DFT results

According to DFT (r2SCAN), YIrB [P2<sub>1</sub>/c, monoclinic] has a magnetic moment of 0.0 Bohr magnetons per atom.

According to DFT-PBEsol, the (130) surface of W<sub>2</sub>AlB<sub>2</sub> [Cmmm, orthorhombic] has an E<sub>vac</sub> − E<sub>F</sub> of 4.9 eV.